| compound | symmetry | system | theory | work function [eV] |
|---|---|---|---|---|
| Al2NiLu | Cmcm | (001)-oriented surface, thickness t = 16.9 Å | BLYP | 3.42 |
| Cu2CeSi2 | I4/mmm | (100)-oriented surface, thickness t = 8.1 Å | HISS | 3.93 |